Simulation summary

| compound | space group | system | theory | result |
|---|---|---|---|---|
| CsH2PO4 | P21/m | - | LDA | mean electron mass 0.46 m_e |
| HfMoC2 | P4/mmm | - | PET-MAD-S 1.6 (machine-learned potential) | lowest optical phonon at the zone centre (negative if imaginary) 111.1 cm⁻¹ |
| tetragonal CoNi2RhAl4 | P4/mmm, no. 123 | - | PET-OMat-S (machine-learned potential) | energy relative to the Pmmm order 0.471 meV/atom |
| Hf2ZrGeO8 | P2/m | -1% biaxial strain in the (001) plane | r2SCAN | lattice constant a 4.672 Å; lattice constant b 3.126 Å; lattice constant c 9.590 Å; density 7.694 g/cm³; mean distance to the nearest neighbour 1.993 Å; shortest distance from Zr to its first shell of neighbours 2.073 Å |